Computed values

Y6C2AsS3 (space group C2/m)
functional: r2SCAN
mean Y Bader volume: 14.7 Å^3
mean C Bader volume: 21.9 Å^3
mean As Bader volume: 29.7 Å^3
mean S Bader volume: 27.6 Å^3

Pd5AgGa3 (space group P63/mcm)
functional: r2SCAN
mean Pd Bader volume: 16.5 Å^3
mean Ag Bader volume: 15.3 Å^3
mean Ga Bader volume: 12.2 Å^3